## AlCl3F adsorbed on Al-terminated γ-TiAl(110)
rev-vdW-DF2 results
remark: this method missed its lab check
formation energy (against Al(s), HCl(g), HF(g) and H2(g)): -6.51 eV

## In-doped polar orthorhombic HfO2 (Pca2₁) with In on 6.25% of cation sites and charge-compensating vacancies on 1.56% of O sites, (111) thin film under -2% biaxial strain, one quasirandom Hf30In2O63 supercell
DFT-LDA results
remark: not checked against measurements
lattice constant a: 5.146 Å
lattice constant b: 4.953 Å
lattice constant c: 4.987 Å

## gaseous BH3(NMe3), name: trihydrido(trimethylamine)boron
binary-encounter-Bethe (BEB) theory on Hartree-Fock orbitals with an ωB97M-V threshold results
remark: not checked against measurements
total electron-impact ionization cross section at 100 eV: 13.1 Å²
total electron-impact ionization cross section at 200 eV: 10.3 Å²
total electron-impact ionization cross section at 500 eV: 6.02 Å²
total electron-impact ionization cross section at 1000 eV: 3.64 Å²

## BaNi2P4 in Immm, r2SCAN structure, axes a < b < c
r²SCAN+SOC + Boltzmann transport with a constant mean free path results
remark: the same calculation in r2SCAN missed its lab check
apparent carrier density from the size of the mean Hall coefficient at 295 K: 1.42 ×10²² cm⁻³
Hall mobility at 295 K per nm of mean free path: 1.92 cm²/(V s)

## the reaction cyclo[CCCHCHCHCH]* → cyclo[CCCCHCHCH]* + H* on Ir(111)
rev-vdW-DF2 results
C-H distance in the transition state (breaking bond): 1.53 Å
magnitude of the transition state's imaginary frequency (rigid slab): 771 cm-1
net Bader charge on the adsorbate in the transition state: -0.34 e
zero-point correction to the forward barrier: -0.16 eV

## amorphous phase of In-Ga-Zn-O with 2:1:1 cation stoichiometry, O atom (bonded to 2 In and 1 Zn; 3.80 Å from the defect) at an O vacancy (charge +2; the missing O was bonded to 2 In and 2 Zn; nearest metals Zn at 1.8 Å, Zn at 2.1 Å, In at 2.3 Å, In at 2.7 Å and Ga at 3.3 Å)
LAK on r²SCAN geometries results
remark: such values missed their lab check; a learned potential made the glass; includes a lasting rearrangement of the glass; the sign means little, as η is near 1
quadrupole coupling C_Q of ¹⁷O: 1.50 MHz

## two-atom system of uncharged Ge and Hg in free space, lowest state found, referenced to the free atoms
scalar-relativistic ωB97M-V results
remark: not checked against measurements
interaction energy (0.8 Å apart): 546.4 eV
interaction energy (0.9 Å apart): 340.2 eV
interaction energy (1 Å apart): 214.8 eV
interaction energy (1.1 Å apart): 135.0 eV
interaction energy (1.2 Å apart): 85.32 eV
interaction energy (1.3 Å apart): 54.34 eV

## HfHN* on Hf/N-terminated HfN(100)
optB88-vdW//rev-vdW-DF2 results
remark: the same calculation in rev-vdW-DF2 missed its lab check; the program warned about an electronic state
formation energy (against Hf(s), NH3(g) and H2(g)): -0.73 eV

## nitrogen vacancy near the Si4O5N2/Si(001) interface, 4.1 Å into the a-Si4O5N2 layer from interface 1, bonded to 3 Si, E_F at E_V(Si), reference: N2 molecules
HSE results
remark: one site in one model; not checked against measurements
formation energy (charge 0): 4.80 eV

## gas-phase reaction TeMeF → TeMe + F
a collision-limit estimate on PBE0-D3(BJ) results
remark: not checked against measurements; spin-orbit coupling is treated only roughly
log10 of an upper bound on the high-pressure rate constant in s⁻¹ (200 °C): -21.2
log10 of an upper bound on the high-pressure rate constant in s⁻¹ (300 °C): -14.7
log10 of an upper bound on the high-pressure rate constant in s⁻¹ (400 °C): -10.1

## amorphous phase of In-Ga-Zn-O with 2:1:3 cation stoichiometry, O atom (bonded to 1 Ga and 2 Zn; 2.78 Å from the defect) at an O vacancy (charge +2; the missing O was bonded to 2 In, 1 Ga and 1 Zn; nearest metals In at 2.4 Å, In at 2.5 Å, Zn at 2.6 Å, Ga at 2.8 Å and Zn at 2.9 Å)
r²SCAN results
remark: not checked against measurements; a learned potential made the glass; without the cell's charged background, about 0.2 eV higher per unit of positive charge; with the core hole its sign may differ
initial-state O 1s binding-energy shift (relative to its element's mean in the defect-free film): -0.78 eV
initial-state O 1s binding-energy shift (relative to the same atom without the defect): 0.53 eV

## oxygen vacancy in 1:3:6 amorphous In-Ga-Zn oxide (In:Ga:Zn cation ratio), 154-atom supercell, sample 7, E_F at the CBM, referenced to ½O2
HISS results
remark: a learned potential made the glass; not checked against measurements
lowest formation energy plus long-range migration barrier (charge +2): 5.83 eV

## N-site F in the TiN(111)/o-phase Hf0.5Zr0.5O2/TiN(111) capacitor enriched in O by 5.6 atoms/nm², within the electrode, d = 1.0 Å from interface 1, site with 6 Ti bonds, 6.3×10¹³ cm^-2
GGA-PBEsol results
remark: one site in one model
Bader charge of the F atom: -0.88 e

## amorphous SiO2 with 4.1 OH per nm², H2O adsorbed on a full inhibitor layer of 1,2,4-triazole (bound by triazole + OH* → C2H2N3* + H2O; 3.4 per nm²), 1.45 nm² cell
optB88-vdW//r²SCAN+rVV10 results
remark: r2SCAN+rVV10 missed its lab check on layers' densities and losses; one patch of a glass that a learned potential made; the slab has a lower form
molecular adsorption energy (negative if bound): -0.62 eV

## Al1 N1, Se_N center, lowest-energy structure taken separately for each charge
r²SCAN results
remark: not checked against measurements
lowest principal value of the elastic dipole (positive if it expands the crystal) (charge +1, Fermi level at the valence band top): 18.2 eV
middle principal value of the elastic dipole (positive if it expands the crystal) (charge +1, Fermi level at the valence band top): 18.2 eV
highest principal value of the elastic dipole (positive if it expands the crystal) (charge +1, Fermi level at the valence band top): 25.3 eV

## beta-Si3N4 in P63/m, Si on N's site next to interstitial H, charge -1, spin 1/2, on the N site with 3 Si at a mean 1.74 Å, about C1 symmetry, nucleus: Si with 4 N at 1.70 to 1.74 Å, 4.05 Å from the atom with the most spin
PBEsol on HSE06 geometries results
remark: this charge is never the stable one; the isotropic part lacks core polarization
isotropic ²⁹Si hyperfine coupling a: -20.7 MHz
axial ²⁹Si hyperfine coupling b (A∥ = a + 2b): -0.82 MHz

## W2C in P-31m, Ru migration by the interstitial mechanism
PBEsol on r²SCAN geometries results
remark: not checked against measurements
migration barrier (within the (001) plane): 0.79 eV
migration barrier (in all three dimensions): 1.98 eV
solution energy at the highest saddle (against bulk Ru): 5.83 eV

## Si, (As_Si–F_i) defect complex, charge +1, spin 1/2, about Cs symmetry, nucleus: F with 2 Si at 1.73 to 1.84 Å, part of the defect, 1.84 Å from the atom with the most spin
r²SCAN on HSE06 geometries results
remark: this charge is never the stable one; probably depends on the cell's size; rough, as it's sensitive to the k-mesh; in a test radical the isotropic part was over 25% off the all-electron value
isotropic ¹⁹F hyperfine coupling a: 216 MHz
axial ¹⁹F hyperfine coupling b (A∥ = a + 2b): 6.97 MHz

## B-doped wurtzite Al0.67Sc0.33N with B on 16.7% of cation sites, (0001) thin film under 0% biaxial strain, one quasirandom Al24Sc16B8N48 supercell
GGA-PBEsol results
remark: not checked against measurements
lattice constant a: 3.222 Å
lattice constant c: 4.819 Å

## a-Al2O3 (7.2 OH/nm²), reaction [C8H17S]* + MoCl5 → Cl* + [C8H17S]MoCl4 at a full inhibitor layer of 1-octanethiol (bound by OctSH + OH* → C8H17S* + H2O; 4.5 per nm²), lateral cell area 1.11 nm², under 10 Pa of gas
transition-state theory on rev-vdW-DF2//r²SCAN+rVV10 results
remark: not checked against measurements; from a constrained structure, not a true saddle; one patch of a glass that a learned potential made; the separated products may be too high; the slab has a lower form; the top may be a constrained point on the way into the layer; with estimated vibrations
log10 of the net rate per site in s⁻¹, ignoring competing reactions (250 °C): -5.3
log10 of the net rate per site in s⁻¹, ignoring competing reactions (400 °C): -4.2
log10 of the net rate per site in s⁻¹, ignoring competing reactions (550 °C): -3.5

## GaN in the NaCl (B1) structure containing 8.33% lutetium on the metal sites, fully relaxed, single Ga44Lu4N48 SQS
HSE06 on r²SCAN+rVV10 geometries results
remark: not checked against measurements
highest filled level relative to the wurtzite phase's (aligned at the anions): 0.39 eV
lowest empty level relative to the wurtzite phase's (aligned at the anions): -1.02 eV

## gaseous PtI, name: platinum monoiodide
PBE0-D3(BJ)//ωB97X-D3(BJ) results
remark: not checked against measurements; includes a large, rough spin-orbit shift
vertical ionization energy: 8.62 eV
adiabatic electron affinity: 2.17 eV

## cation-anion co-doped m-HfO2 (P21/c), La on 12.5% of cation sites, F on 6.25% of anion sites, fully relaxed, single Hf28La4O60F4 SQS
GGA-PBEsol results
remark: not checked against measurements
energy relative to the polar Pca21 phase: -34.1 meV per formula unit

## zinc-blende InP in F-43m, Y on In's site, neutral, 1e20 defects/cm³
PBEsol (partly with r²SCAN force constants) + T-matrix and Boltzmann transport results
remark: the same calculation in r2SCAN missed its lab check
reduction of the lattice thermal conductivity at 300 K: 58 %
added thermal resistivity at 300 K: 27 m K/kW

## amorphous Ga-Zn oxide (Ga:Zn = 1:1), Zn atom (bonded to 4 O; 3.39 Å from the defect) at an O vacancy holding one H (charge -1; as H on metal; the missing O was bonded to 3 Ga; nearest metals Ga at 1.8 Å, Ga at 1.9 Å, Ga at 2.3 Å, Zn at 3.1 Å and Zn at 3.2 Å)
r²SCAN results
remark: such values missed their lab check; a learned potential made the glass; metals trap two of the electrons, and in HSE06 such forms are almost never as stable as charge +1
quadrupole coupling C_Q of ⁶⁷Zn: 10.4 MHz
field-gradient asymmetry η: 0.84

## gaseous GeH, name: germylidyne radical
binary-encounter-Bethe (BEB) theory on Hartree-Fock orbitals with an ωB97M-V threshold results
remark: not checked against measurements
total electron-impact ionization cross section at 8 eV: 0.0720 Å²
total electron-impact ionization cross section at 10 eV: 0.541 Å²
total electron-impact ionization cross section at 12 eV: 1.31 Å²
total electron-impact ionization cross section at 15 eV: 2.29 Å²
total electron-impact ionization cross section at 20 eV: 3.45 Å²
total electron-impact ionization cross section at 30 eV: 4.67 Å²

## reaction MoF5(g) + 5/3 NH3(g) → Mo(s) + 5/6 N2(g) + 5 HF(g)
ωB97M(2) with measured sublimation enthalpies results
remark: the same calculation in ωB97M-V missed its lab check
reaction enthalpy at 298 K: 0.41 eV

## bare, unpassivated (001) surface of the C54 polymorph of TiSi2, surface Ti atom (bonded to 7 Si, and to N of the adsorbate; level with the adsorbate-free surface's top heavy atom) beside intact adsorbed aniline, θ = 0.64 nm⁻²
r²SCAN ΔSCF on r²SCAN+rVV10 geometries results
remark: its lab check passed, but had no case like this; the thin slab distorts; the surface is metastable, as it has a lower form; a bond of the surface opens
core-level Ti 2p3/2 binding-energy shift (relative to the substrate's own line): 0.57 eV
initial-state part of the Ti 2p3/2 shift (relative to the substrate's own line): 0.89 eV
final-state (screening) part of the Ti 2p3/2 shift (relative to the substrate's own line): -0.32 eV

## Zn-doped stepped Ru(10-15) (one dopant atom on the Ru site 3.9 Å below the surface)
rev-vdW-DF2 results
remark: this method missed its lab check on pure metals
substitution energy (Zn taken from solid Zn, Ru returned to solid Ru): 0.43 eV

## the reaction MoF6* → MoF5* + F* on Mo/N-terminated β-Mo2N(001)
harmonic transition-state theory on optB88-vdW//rev-vdW-DF2 results
remark: the same calculation in rev-vdW-DF2 missed its lab check on barriers; the barrier may be too low, as DFT didn't follow the whole path
log10 of the forward rate constant in s⁻¹ (200 °C): 10.3
log10 of the forward rate constant in s⁻¹ (300 °C): 10.6
log10 of the forward rate constant in s⁻¹ (400 °C): 10.9
log10 of the backward rate constant in s⁻¹ (300 °C, per site at unit coverages): -7.9
log10 of the reaction probability per collision from the gas (300 °C): 0.0

## wet-etch step in which aqueous OH⁻ breaks the Ge-Si bond of the SiGe cluster model Ge(SiH3)F2-SiH3, explicit solvation by 3 further H2O, 1 mol dm⁻³ etchant, by an associative mechanism
LC-ωPBE-D3(BJ)/SMD//B3LYP-D4 results
remark: this method missed its lab check
Gibbs energy of the reactant complex relative to the separated reactants (25 °C): 26.3 kJ/mol
Gibbs energy of the intermediate relative to the separated reactants (adduct, 25 °C): -38.8 kJ/mol
Gibbs energy of the second transition state relative to the separated reactants (Ge-Si breaks and H transfer, 25 °C): 86.6 kJ/mol
Gibbs energy of the product complex relative to the separated reactants (25 °C): -71.7 kJ/mol

## interstitial Pb in a-SiCN:H with 39 at.% H, energetically preferred site of each cell, arithmetic mean over cells
PBEsol on r²SCAN geometries results
remark: not checked against measurements; the glass is a bond-switching model
transition level above valence band (+2/0): 0.88 eV